formula  system  method  remark  result
amorphous indium gallium zinc oxide with an atomic ratio of In:Ga:Zn = 1:4:1  O atom (bonded to 1 In and 2 Ga at 1.81 to 2.18 Å), melt-quench model no. 6, without defects  HSE06 on r²SCAN geometries  such values missed their lab check; a learned potential made the glass  nuclear quadrupole coupling constant C_Q of ¹⁷O 5.64 MHz
wurtzite AlN alloyed with Li and Ta at 12.5% and 12.5% of the cation sites, respectively  fully relaxed, one Al₃₆Li₆Ta₆N₄₈ SQS, uniform switching through the layered hexagonal (P6_3/mmc) structure  r²SCAN+rVV10  not checked against measurements  transition-state energy for polarization switching, relative to the initial polar state 75.0 meV per formula unit; ΔE(reversed − initial), same dopant site occupancy -40.4 meV per formula unit; half the switched polarization along c 110.3 μC cm⁻²
zinc-blende-structure ZnS(110), clean  etch step *SH + *SH → *S + H2S(g) (H2S forming from SH and a neighbouring SH; once the site has reacted with 2 HF), 1.22 nm² surface cell  r²SCAN+rVV10  not checked against measurements; a higher saddle may lie on the way; a lower path may exist; the initial surface may have a lower form; the saddle covers only a later part of the step; the saddle may be that of another motion  activation energy from the initial state 1.46 eV
Cd-doped Ge (Fd-3m, 3.12 at.% substitutional Cd, 1.4×10²¹ cm⁻³)  periodic dopant array, charge state q = 0, cell fixed to the undoped r2SCAN lattice, local symmetry -43m  DFT-r2SCAN  not checked against measurements  mean radius R_1 of the first coordination shell of Cd 2.554 angstrom; distance of Cd from the ideal lattice position 0.00 angstrom; average distance from the original host atom to its nearest neighbors before substitution 2.458 angstrom
(0001)-oriented wurtzite Al₀.₇₅Y₀.₂₅N between shorted (111)-oriented nickel electrodes  sharp-interface monodomain model, 8 cation planes, ordered supercell with zigzag minority-cation chains, Ni (fcc, Fm-3m) strained to the film's in-plane cell  PBEsol on r²SCAN+rVV10 geometries  the same calculation in r2SCAN+rVV10 missed its lab check; includes any change in the interface's bonding  change in the interfacial barrier E_C − E_F on ferroelectric switching (P away from minus toward the electrode) -0.38 eV
α-AlF3(01-12) at its sixfold site  ligand transfer F* + B(CH3)3 → CH3* + BF(CH3)2, which hands CH3 to a top Al atom (originally bonded to 6 F), 1.92 nm² cell  RPBE//r²SCAN+rVV10  r2SCAN+rVV10 missed its lab check on barriers; a higher saddle may lie on the way; a more strongly bound state lies off this path; the saddle may be that of another motion  overall energy barrier, desorption included (largest energy rise from any state to any later state) 1.32 eV
cyclopentadienyl transfer from adsorbed Hf(N(CH₃)₂)(Cp) to the Hf/N-terminated HfN(100) surface to leave adsorbed Hf(N(CH₃)₂)  -  rev-vdW-DF2  this method puts whole depositions too far uphill  energy of reaction with all species adsorbed separately 1.35 eV
Cl_O in a-InGaZnO₄ (cooling rate 270 K/ps)  site-averaged  HISS  a learned potential made the glass; not checked against measurements; a lower hop is often missed; one hop doesn't show how mobile it is; the sites that gave a value needn't be typical  minimum single-hop activation energy for Cl migration, q = +1 1.82 eV